First-principles data

AsTeSe (space group C2/m, no. 12) by r2SCAN with spin–orbit coupling (remark: The undoped crystal's own electrons and holes change the coefficient by 10 μV/K or more up to 10¹⁹ per cm³ at 600 K and up to 10¹⁹ at 900 K, and the second set's often at heavier doping and lower temperature too. Those values hang on the gap, and on giving electrons and holes the same relaxation time. r2SCAN usually makes a gap too narrow. HSE06 gives these bands a gap of 0.43 eV) => thermopower S (undoped, best-conducting direction, 300 K) 209 μV/K, thermopower S (undoped, best-conducting direction, 600 K) 205 μV/K, thermopower S (undoped, best-conducting direction, 900 K) 175 μV/K, undoped Seebeck coefficient along the second-best conducting direction at 300 K 144 μV/K, undoped Seebeck coefficient along the second-best conducting direction at 600 K 94 μV/K, undoped Seebeck coefficient along the second-best conducting direction at 900 K 116 μV/K
Ag3SF (space group R3) by r2SCAN with spin–orbit coupling (remark: The undoped crystal's own electrons and holes change the coefficient by 10 μV/K or more up to 10¹⁸ per cm³ at 600 K and up to 10¹⁹ at 900 K, and the second set's often at heavier doping and lower temperature too. Those values, of which some even have their sign reversed, hang on the gap, and on giving electrons and holes the same relaxation time. r2SCAN usually makes a gap too narrow. HSE06 gives these bands a gap of 1.43 eV) => Seebeck coefficient at zero doping and T = 600 K -327 μV/K, Seebeck coefficient at zero doping and T = 900 K -224 μV/K
ZnBaAsF (space group P4/nmm, no. 129) by HSE06 with spin–orbit coupling => Seebeck coefficient at zero doping and T = 600 K -355 μV/K, Seebeck coefficient at zero doping and T = 900 K -238 μV/K
Sb8Se9S3 (space group P-1) by r2SCAN with spin–orbit coupling (remark: The undoped crystal's own electrons and holes change the coefficient by 10 μV/K or more up to 10¹⁸ per cm³ at 900 K, and the second set's often at heavier doping and lower temperature too. Those values hang on the gap, and on giving electrons and holes the same relaxation time. r2SCAN usually makes a gap too narrow. In the DFT code and without spin-orbit coupling, HSE06 gives these bands a gap of 1.48 eV) => thermopower S (undoped, best-conducting direction, 600 K) -765 μV/K, thermopower S (undoped, best-conducting direction, 900 K) -532 μV/K, undoped Seebeck coefficient along the second-best conducting direction at 600 K 38 μV/K, undoped Seebeck coefficient along the second-best conducting direction at 900 K -50 μV/K, intrinsic S at T = 600 K along the principal axis with the smallest σ 126 μV/K, intrinsic S at T = 900 K along the principal axis with the smallest σ -39 μV/K
Ba3Si2As4 (space group C2/c) by r2SCAN with spin–orbit coupling (remark: The undoped crystal's own electrons and holes change the coefficient by 10 μV/K or more up to 10¹⁹ per cm³ at 900 K, and the second set's often at heavier doping and lower temperature too. Those values hang on the gap, and on giving electrons and holes the same relaxation time. r2SCAN usually makes a gap too narrow. HSE06 gives these bands a gap of 1.32 eV) => Seebeck coefficient at zero doping and T = 600 K -608 μV/K, Seebeck coefficient at zero doping and T = 900 K -460 μV/K
MgNaAs (space group P4/nmm, no. 129) by r2SCAN with spin–orbit coupling => Seebeck coefficient at zero doping and T = 900 K -616 μV/K
AgTiO5As (space group C2/c, no. 15) by r2SCAN with spin–orbit coupling (remark: The holes are so heavy that they may hop rather than move in bands, which the calculation assumes) => Seebeck coefficient at zero doping and T = 900 K -725 μV/K
wurtz-stannite CdCu2SiSe4 by HSE06 with spin–orbit coupling => thermopower S (undoped, a direction, 900 K) -549 μV/K, intrinsic Sbb(900 K) -700 μV/K, undoped c-axis Seebeck coefficient at 900 K -701 μV/K
Sn2CdBeAs4 (space group I-42m, no. 121) by r2SCAN with spin–orbit coupling (remark: The undoped crystal's own electrons and holes change the coefficient by 10 μV/K or more up to 10¹⁹ per cm³ at 600 K and up to 10²⁰ at 900 K, and the second set's often at heavier doping and lower temperature too. Those values, of which some even have their sign reversed, hang on the gap, and on giving electrons and holes the same relaxation time. r2SCAN usually makes a gap too narrow. HSE06 gives these bands a gap of 0.60 eV) => thermopower S (undoped, a direction, 300 K) -284 μV/K, thermopower S (undoped, a direction, 600 K) -191 μV/K, thermopower S (undoped, a direction, 900 K) -147 μV/K, undoped c-axis Seebeck coefficient at 300 K -294 μV/K, undoped c-axis Seebeck coefficient at 600 K -160 μV/K, undoped c-axis Seebeck coefficient at 900 K -103 μV/K
In2Te2Se (space group Cc, no. 9) by HSE06 with spin–orbit coupling => thermopower S (undoped, best-conducting direction, 900 K) -360 μV/K, undoped Seebeck coefficient along the second-best conducting direction at 900 K -664 μV/K, intrinsic S at T = 900 K along the principal axis with the smallest σ -489 μV/K
Ge5Se4S (space group C2/m, no. 12) by HSE06 with spin–orbit coupling => Seebeck coefficient at zero doping and T = 300 K 152 μV/K, Seebeck coefficient at zero doping and T = 600 K 87 μV/K, Seebeck coefficient at zero doping and T = 900 K 63 μV/K
Mo3InTe3 (space group P63/m, no. 176) by r2SCAN with spin–orbit coupling (remark: The undoped crystal's own electrons and holes change the coefficient by 10 μV/K or more up to 10²⁰ per cm³ at 300 K, up to 10²⁰ at 600 K and up to 10²⁰ at 900 K, and the second set's often at heavier doping and lower temperature too. Those values, of which some even have their sign reversed, hang on the overlap, and on giving electrons and holes the same relaxation time. r2SCAN can close a real gap) => thermopower S (undoped, a direction, 300 K) -10 μV/K, thermopower S (undoped, a direction, 600 K) -37 μV/K, thermopower S (undoped, a direction, 900 K) -65 μV/K, undoped c-axis Seebeck coefficient at 300 K 23 μV/K, undoped c-axis Seebeck coefficient at 600 K 3 μV/K, undoped c-axis Seebeck coefficient at 900 K -5 μV/K